Calculations on a film, in (110) orientation, of YAuAgIn (thickness of about 10 Å, with substitution of the outermost Ag by Pd) with HSE06 yield a work function of 3.5 eV.

Calculations on a (110) slab of half-Heusler HfRuSb (d_slab = 17.7 Å) with LDA yield a work function of 4.4 eV.

Calculations on a (100) slab of Hf2CN (P4/nmm) (d_slab = 4.8 Å) with PBEsol yield a work function of 3.6 eV.

With HSE06, we obtain for a (100) slab of Ba6Mg5Ag (Cmmm) (d_slab = 9.0 Å) a work function of 2.5 eV.

With HSE06, we obtain for the (010) surface of SrPdNiGa5 (Imm2) (10.7 Å film) a work function of 3.8 eV.

With PBEsol, we obtain for a (001) slab of Fe6PtNi2 (C2/m) (d_slab = 10.5 Å) a work function of 4.5 eV.

Calculations on a (001) slab of Ru5Ir6Co (Immm) (d_slab = 17.0 Å) with optPBE-vdW (remark: doubtful) yield a work function of 5.5 eV.

Calculations on a (110) slab of TiAgZnIn (P4mm) (d_slab = 8.4 Å) with PBEsol yield a work function of 4.3 eV.

With HSE06, we obtain for the (100) surface of Ta2Co (I4/mcm) (6.1 Å film) a work function of 3.4 eV.

Calculations on a (100) film of BaGa3Al (about 11 Å thick) with r2SCAN yield a work function of 3.6 eV.

With PBEsol, we obtain for a film, in (0001) orientation, of Co (thickness of about 15 Å, with substitution of the outermost Co by Ni) a work function of 5.1 eV.

Calculations on the (001) surface of Sr5Ca2 (C2/c) (15.9 Å film) with v2-sregTM yield a work function of 2.6 eV.

With HSE06, we obtain for the (11-20) surface of Ru3CuAl2 (P-3m1) (8.4 Å film) a work function of 4.8 eV.

With HSE06, we obtain for a (100) slab of V7Ge (I4/mmm) (d_slab = 4.2 Å) a work function of 4.3 eV.

With PBEsol, we obtain for a film, in (10-10) orientation, of MgYTl (thickness t ≈ 13 Å) a work function of 3.4 eV.

With PBEsol, we obtain for a (001) slab of Ti3CuGa3 (C2/m) (d_slab = 13.4 Å) a work function of 4.3 eV.

With HSE06, we obtain for the (110) surface of LaYRuCu (F-43m) (9.8 Å film) a work function of 2.9 eV.

Calculations on the (10-10) surface of Sc2GeSe (R-3m) (4.4 Å film) with r2SCAN yield a work function of 3.7 eV.

With SOGGA, we obtain for a (110) slab of Pd5CuIn4 (P4/mmm) (d_slab = 6.8 Å) a work function of 4.6 eV.

Calculations on a (0001) slab of Ta5W2 (R-3m) (d_slab = 6.5 Å) with HSE06 yield a work function of 3.7 eV.

With PBEsol, we obtain for a (100) slab of Ni2AuZn (Pmmn) (d_slab = 6.4 Å) a work function of 5.1 eV.

With r2SCAN, we obtain for a (100) slab of Mg2ZnN2 (I4/mmm) (d_slab = 6.3 Å) a work function of 3.4 eV.

Calculations on a film, in (001) orientation, of ZrPdIn2 (~10 Å thick, indexed on the ordered crystal's axes, outermost In replaced by Ga) with r2SCAN yield a work function of 4.3 eV.

Calculations on the (100) surface of HoRh2B2C (I4/mmm) (3.7 Å film) with PBEsol (remark: not the ground state) yield a work function of 4.2 eV.